When the (211) face of NbWMn₂ in Fm3̄m, No. 225 (no spin) is calculated with r²SCAN, the surface energy is 3.11 J/m². When the (102) face of CoZn in Pnma, No. 62 is calculated with PBEsol, the surface energy is 1.76 J/m². We ran r2SCAN+rVV10 on the (100) face of CuV₂S₄ in Fd3̄m, No. 227 and found that its surface energy is 0.65 J/m². When the (10-11) surface of MoMnIr6 in P-6m2 is calculated with r2SCAN+rVV10, the surface energy is 3.47 J/m². When the (221) face of Li₃In₃Sn₅ in P4̄3m, No. 215 is calculated with r2SCAN+rVV10, the surface energy is 0.68 J/m². When the (001) face of Sr₄CoPd₃ in Amm2, No. 38 is calculated with r²SCAN, the surface energy is 0.42 J/m². We ran r²SCAN on the (011̄2) face of Be₃Al₂C₃ in P3m1, No. 156 and found that its surface energy is 2.01 J/m². When the (0001) surface of ScInS2 in P63/mmc is calculated with r²SCAN, the surface energy is 0.07 J/m².